Simulation summary

With HSEsol, we obtain for trigonal Cd3S2Te (P3m1, No. 156) a calculated electronic band gap of 0.63 eV. With HISS, we obtain for trigonal PdAu2InSb (P3m1, No. 156) (remark: doubtful: it relaxed to a cell whose proportions differ from the given one's by over 8%) a calculated electronic band gap of 0.00 eV. With HSE06+BSE, we obtain for Ba2HFI2 (P-4m2) (+1.6% uniaxial strain along [110], other dimensions held) a refractive index at 589 nm including excitonic effects of 2.245. With hybrid DFT (HSE06), we obtain for Y2ZrTaAs2 (Immm) a V/N of 21.2 Å^3/atom.